DFT results

formula, space group, system, functional, result
Ti2MoRu, #123, -, DFT-PBEsol, volume 14.7 Å³/atom
Li4AgF5, #12, -0.75% biaxial strain in the (001) plane, DFT-PBEsol, "energy relative to the unstrained cell 0.652 meV/atom; mean in-plane stress, positive in tension -0.903 GPa"
ordered Hf0.25Zr0.75S2, #215, -, SevenNet-l3i5 (machine-learned potential), energy of formation -1.32 eV/atom
HfNiGeSi, Pm, +1.2% biaxial strain in the (001) plane, DFT-PBE, calculated band gap 0.00 eV
Pb2HfSnO6, #25, +2% biaxial strain in the (010) plane, DFT-PBEsol, calculated band gap 2.49 eV
LiSbO2, #51, +1% biaxial strain in the (001) plane, DFT-PBE, "energy relative to the unstrained cell 1.350 meV/atom; mean in-plane stress, positive in tension 1.711 GPa"
Ba2F2ClI, P4mm, "+1% uniaxial strain along [110], other dimensions held", HSE06@PBE, calculated band gap 5.52 eV
In3P2As, P-3m1, -, r2SCAN+D3(BJ), calculated band gap 0.00 eV